First-principles data

## monoclinic HfO2(-111), initially bare, with O replaced by S at 5.3 per nm², recoil ejection of HfS from the surface, 19.02 eV recoil along the outward surface normal applied to HfS as a unit, bridging ligands included, 3 Hf-O, 2 Hf-S and 1 S-Hf surface bonds, Hf 1.44 Å beneath the topmost atom, 1.31 nm² supercell, T = 0 K, single MD trajectory, fragment taken as the kicked atoms with any ligands carried along, less any that detached
r²SCAN molecular dynamics results
remark: may be off, as the trajectory didn't conserve energy well
force pulling the departing fragment back (at 13.92 fs): 5.16 eV/Å
force pulling the departing fragment back (at 25.35 fs): 4.85 eV/Å
force pulling the departing fragment back (at 39.99 fs): 3.81 eV/Å
force pulling the departing fragment back (at 56.08 fs): 3.48 eV/Å
force pulling the departing fragment back (at 72.29 fs): 3.42 eV/Å
force pulling the departing fragment back (at 90.06 fs): 3.51 eV/Å

## clean m-ZrO2(-111), recoil ejection of Zr from the surface, kick along the outward normal to the Zr atom, which has 6 Zr-O bonds to the surface and lies 0.90 Å below the highest atom, 1.33 nm² cell at 0 K, one trajectory after a recoil of 18.23 eV, the departing fragment being the kicked atoms with any ligands that hung on them, less any that have broken away
r²SCAN molecular dynamics results
force pulling the departing fragment back (at 8.68 fs): 5.58 eV/Å
force pulling the departing fragment back (at 18.25 fs): 6.32 eV/Å
force pulling the departing fragment back (at 27.19 fs): 7.00 eV/Å
force pulling the departing fragment back (at 39.89 fs): 6.77 eV/Å
force pulling the departing fragment back (at 55.11 fs): 6.33 eV/Å
force pulling the departing fragment back (at 77.9 fs): -3.38 eV/Å

## (0001) face of α-quartz SiO2, 9.7 geminal silanols per nm², modified by replacing OH with F (6.3 per nm²), recoil ejection of SiF2 from the surface, E_recoil = 17.77 eV applied to SiF2 as a whole along the outward surface normal, 2 Si-O surface bonds, Si 1.28 Å below the topmost atom, 1.44 nm² cell, 0 K, single trajectory, desorbing fragment = kicked atoms and any ligands dragged along, minus those lost
r²SCAN molecular dynamics results
remark: may be off, as the trajectory didn't conserve energy well
force pulling the departing fragment back (at 7.51 fs): 8.29 eV/Å
force pulling the departing fragment back (at 16.49 fs): 9.39 eV/Å
force pulling the departing fragment back (at 26.23 fs): 9.33 eV/Å
force pulling the departing fragment back (at 42.73 fs): 6.44 eV/Å
force pulling the departing fragment back (at 84.73 fs): 0.15 eV/Å
force pulling the departing fragment back (at 200.23 fs): 0.43 eV/Å

## initially bare Si(100), with buckled dimers (p(2×2)), then modified (added Cl: 13.5 per nm²), recoil ejection of SiCl3 from the surface, kick along the outward normal to the group SiCl3 as a whole, which has 1 Si-Si bond to the surface and whose Si lies 1.88 Å below the highest atom, 1.18 nm² cell at 0 K, one trajectory after a recoil of 3.445 eV, the departing fragment being the kicked atoms with any ligands that hung on them, less any that have broken away
r²SCAN molecular dynamics results
remark: may be off, as the trajectory didn't conserve energy well
force pulling the departing fragment back (at 532.43 fs): -0.29 eV/Å
force pulling the departing fragment back (at 774.89 fs): -0.95 eV/Å
force pulling the departing fragment back (at 890.15 fs): 0.11 eV/Å

## clean TiN(100) after substituting O for N at 11.2 nm⁻², recoil ejection of TiO from the surface, kick along the outward normal to the group TiO as a whole with ligands that it shared with its neighbours, which has 4 Ti-O and 3 O-Ti bonds to the surface and whose Ti lies 0.88 Å below the highest atom, 0.71 nm² cell at 0 K, one trajectory after a recoil of 7.328 eV, the departing fragment being the kicked atoms with any ligands that hung on them, less any that have broken away
r²SCAN molecular dynamics results
force pulling the departing fragment back (at 175.71 fs): 0.17 eV/Å
force pulling the departing fragment back (at 178.51 fs): 0.17 eV/Å